Computed values

Formula & Symmetry & Case & Functional & E(ε) − E(0) [meV/atom] & Average in-plane stress (tensile positive) [GPa] \\
\hline
InGaSSe & P3m1, trigonal & (0001) plane strained biaxially by +3.6% & PBE+D3(BJ) & 17.86 & 2.947 \\